formula; case; theory; remark; result
initially clean Mo(110) with 4.8 Cl atoms added per nm²; recoil ejection of Mo from the surface, θ = 0° kick along the outward normal to Mo, anchored by 10 Mo-Mo and 2 Mo-Cl bonds, 1.82 Å below the highest atom, 0.84 nm² cell, 0 K; r2SCAN molecular dynamics; "this method missed its lab check on differences between elements' cohesive energies; it probably has to squeeze past another atom"; "threshold recoil energy 9.73 eV; threshold recoil energy divided by the unrelaxed removal energy 1.41"
GaN(0001) with a 75:25 OH/H₂O termination of the top Ga atoms; recoil ejection of Ga(OH) from the surface, whole Ga(OH) group kicked along the outward surface normal, 3 Ga–N bonds to the surface, group's Ga atom 2.34 Å below the topmost atom, 1.05 nm² cell, 0 K; r2SCAN molecular dynamics; "not checked against measurements; may be off, as the trajectory didn't conserve energy well; the threshold for a recoil of one of its atoms alone could be quite different"; "threshold recoil energy 10.7 eV; threshold recoil energy divided by the unrelaxed removal energy 1.48"
amorphous HfO₂ with 6.7 OH per nm², then with OH replaced by F at 5.0 per nm²; recoil ejection of HfF from the surface, HfF kicked as a unit along the outward surface normal, shared ligands included, bound by 5 Hf-O and 1 F-Hf bonds, Hf 4.36 Å below the topmost atom, 1.19 nm² supercell, T = 0 K; r2SCAN molecular dynamics; "not checked against measurements; may be off, as the trajectory didn't conserve energy well; it passes close to another atom; a learned potential made the glass; the threshold for a recoil of one of its atoms alone could be quite different"; critical recoil energy for the Hf to be ejected as HfF₂O 26.0 eV
initially bare Ge(100), with buckled dimers (p(2×2)), then modified (added Cl: 9.4 per nm²); recoil ejection of GeCl3 from the surface, kick along the outward normal to the group GeCl3 as a whole, which has 1 Ge-Ge bond to the surface and whose Ge lies 1.39 Å below the highest atom, 1.28 nm² cell at 0 K; r2SCAN molecular dynamics; "this method missed its lab check on differences between elements' cohesive energies; may be off, as the trajectory didn't conserve energy well; the threshold for a recoil of one of its atoms alone could be quite different"; "threshold recoil energy 2.66 eV; threshold recoil energy divided by the unrelaxed removal energy 1.24"
H/Si(100) at a coverage of 13.5 nm⁻² (substrate initially bare with p(2×2) buckled dimers); recoil ejection of H from the surface, PKA: outermost H with 1 H–Si bond to the surface, direction: outward normal, cell: 1.18 nm², temperature: 0 K; r2SCAN molecular dynamics; this method missed its lab check on differences between elements' cohesive energies; "threshold recoil energy 4.18 eV; threshold recoil energy divided by the unrelaxed removal energy 1.09"
fluorinated m-ZrO₂(1̄11) (18.0 F/nm²); recoil ejection of F from the surface, PKA: outermost F with 1 F–Zr bond to the surface, direction: outward normal, cell: 1.33 nm², temperature: 0 K; r2SCAN molecular dynamics; not checked against measurements; "threshold recoil energy 7.08 eV; threshold recoil energy divided by the unrelaxed removal energy 1.07"
rearranged form of fluorinated β-Ga2O3(010), with terminal F and bridging F; recoil ejection of F from the surface, kicked atom F, the highest in the slab, with 1 F-Ga bond to the surface, launched at 25° to the outward surface normal, azimuth random among open directions, cell area 1.37 nm², 0 K; r2SCAN molecular dynamics; not checked against measurements; "threshold recoil energy 5.91 eV; threshold recoil energy divided by the unrelaxed removal energy 1.15"
surface obtained by adding 8.4 H atoms per nm² to the bare (100) face of TiN; recoil ejection of NH3 from the surface, NH₃ with 1 N-Ti bond to the surface given a translational kick straight out along the normal, its N starting 0.65 Å under the highest atom, in a 0.71 nm² cell at 0 K; r2SCAN molecular dynamics; "not checked against measurements; may be off, as the trajectory didn't conserve energy well; the threshold for a recoil of one of its atoms alone could be quite different"; "threshold recoil energy 1.47 eV; threshold recoil energy divided by the unrelaxed removal energy 0.97"
initially bare Al(111), then modified (added O: 1.2 per nm²); recoil ejection of Al from the surface, kick along the outward normal to the Al atom, which has 9 Al-Al and 1 Al-O bonds to the surface and lies 0.76 Å below the highest atom, 0.83 nm² cell at 0 K; r2SCAN molecular dynamics; this method missed its lab check on differences between elements' cohesive energies; "threshold recoil energy 5.09 eV; threshold recoil energy divided by the unrelaxed removal energy 1.03"
oxygen-modified β-Si₃N₄(101̄0) (formerly bare, 2 N substituted by 3 O, 3.0 per nm²); recoil ejection of Si from the surface, Si kicked along the outward surface normal, bonded by 2 Si-N and 2 Si-O bonds, 0.88 Å beneath the topmost atom, 1.32 nm² supercell, T = 0 K; r2SCAN molecular dynamics; "not checked against measurements; it probably has to squeeze past another atom"; "threshold recoil energy 20.9 eV; threshold recoil energy divided by the unrelaxed removal energy 1.23"